Calculated properties

formula, space group, case, theory, remark, result
Ca5Si3, Fmmm, -, PBE, doubtful, density of electronic states g(E) within roughly 0.4 eV on either side of the Fermi level 0.419 states/eV per atom
Pt4S3Se4Te, P3m1, -, PBE+D3(BJ), -, density of electronic states g(E) within roughly 0.4 eV on either side of the Fermi level 0.234 states/eV per atom; ΔH_mix relative to PtSeTe (P3m1) and PtSeS (P3m1) 15.82 meV atom⁻¹
C2NNb2Ta4, P1, -, PBE, -, density of electronic states g(E) within roughly 0.4 eV on either side of the Fermi level 0.349 states/eV per atom
CaCu5-type Ni5Y, -, "Sr atom occupying an Y lattice site, 1 out of 6", PBEsol, -, density of electronic states g(E) within roughly 0.4 eV on either side of the Fermi level 1.248 states/eV per atom; spin polarization P close to the Fermi level -24.94 %; maximum site-projected spin moment 0.333 Bohr magnetons
ScAlSTe2, -, sheet, PBE, -, density of electronic states g(E) within roughly 0.4 eV on either side of the Fermi level 0.209 states/eV per atom
CaLaSn intermetallic, P6_3/mmc, "neutral La-site vacancy, 36-atom supercell", r2SCAN, -, density of electronic states g(E) within roughly 0.4 eV on either side of the Fermi level 0.584 states/eV per atom
niobium tungsten selenide NbWSe4, P-6m2, -, LAK, -, density of electronic states g(E) within roughly 0.4 eV on either side of the Fermi level 0.378 states/eV per atom
strontium calcium copper oxide SrCaCu2O4, P4/mmm, -, PBE, -, density of electronic states g(E) within roughly 0.4 eV on either side of the Fermi level 0.191 states/eV per atom
NiAgCu2 intermetallic, P2_1/m, "Li atom occupying a Cu lattice site (next to 9 Cu and 3 Ni), with 12.5% lithium", r2SCAN, -, density of electronic states g(E) within roughly 0.4 eV on either side of the Fermi level 0.556 states/eV per atom
Sc3Ta3Al2N2, Amm2, "Zn substituting for Al (11-fold site), 1 in 6", PBEsol, -, density of electronic states g(E) within roughly 0.4 eV on either side of the Fermi level 0.567 states/eV per atom
PtCu5 intermetallic, Cmmm, -, PBEsol, -, density of electronic states g(E) within roughly 0.4 eV on either side of the Fermi level 0.340 states/eV per atom
vanadium(III) oxybromide (VOBr), -, "Cl atom occupying an O lattice site in a sheet, with 12.5% chlorine", PBEsol, -, density of electronic states g(E) within roughly 0.4 eV on either side of the Fermi level 0.722 states/eV per atom; spin polarization P close to the Fermi level 97.97 %; net spin magnetic moment per cell 17 Bohr magnetons; maximum site-projected spin moment 1.607 Bohr magnetons
β-brass (CuZn), Pm-3m, -, PBEsol+D3(BJ), -, density of electronic states g(E) within roughly 0.4 eV on either side of the Fermi level 0.241 states/eV per atom
zirconium tantalum silicide ZrTaSi4, F222, -, LDA, -, density of electronic states g(E) within roughly 0.4 eV on either side of the Fermi level 0.243 states/eV per atom
HfNbAl6 intermetallic, C2/m, "Sn atom occupying an Al lattice site (next to 8 Al, 3 Hf and 1 Nb), 1 out of 18", PBEsol, -, density of electronic states g(E) within roughly 0.4 eV on either side of the Fermi level 0.242 states/eV per atom
cobalt nickel silicide Co3NiSi8, Pm-3m, -, PBEsol, -, density of electronic states g(E) within roughly 0.4 eV on either side of the Fermi level 0.253 states/eV per atom